According to PBEsol, InMnVF$_6$ [No. 149] has a calculated band gap of 0.0 eV.

According to WC, MoCo$_2$Al [No. 225] (AFM ↑↑↓↓) has a density of states within about 0.4 eV of the Fermi level of 1.069 states/eV per atom, a largest spin moment on one atom of 0.940 μB and an energy relative to the parallel start of 35.90 meV per Co atom.

At the PET-OMAD-S (machine-learned potential) level, WRh [Pmma] (remark: without LO-TO splitting) shows a highest zone-center phonon of 239 cm-1.

According to PBEsol, FeCoC [No. 10] (spin spiral, turn angle 90°) has a largest spin moment on one atom of 1.207 μB, an energy relative to the parallel start of 28.48 meV per Fe atom and a density of states within about 0.4 eV of the Fermi level of 1.065 states/eV per atom.

According to r2SCAN+rVV10, LaZrNO$_2$ [No. 24] (remark: doubtful: it includes the strain energy of another functional's geometry) has an energy relative to the Pmma structure of -139.3 meV/atom.

At the PBEsol level, MnFe$_7$B$_8$ [No. 8] shows a volume of 8 Å³/atom.

According to rev-vdW-DF2, LaPtPb$_2$Si [No. 107] has a formation energy of -0.3 eV/atom.

At the r2SCAN level, V3Ru2 [C2/m] shows a density of states within about 0.4 eV of the Fermi level of 0.879 states/eV per atom.

According to HSE06, Ni$_5$CuSb$_2$ [No. 166] (remark: doubtful: it includes the strain energy of another functional's geometry) has a formation energy of -0.2 eV/atom.

At the r2SCAN level, ordered In$_{0.4}$Al$_{0.6}$P$_{0.2}$As$_{0.8}$ [No. 44] shows a lattice constant a of 4.094 Å, a lattice constant b of 4.105 Å, a lattice constant c of 29.06 Å, a density of 4.362 g/cm³ and a mean distance to the nearest neighbour of 2.477 Å.

At the PBEsol level, Y$_3$GaO$_6$ [No. 36] (-1% isotropic strain within the (001) plane) shows an energy relative to the unstrained cell of 2.576 meV/atom and a mean in-plane stress, positive in tension of -2.949 GPa.

At the PBEsol level, Ba2Ni3PtP8 [P-4m2] shows a volume of 18 Å³/atom.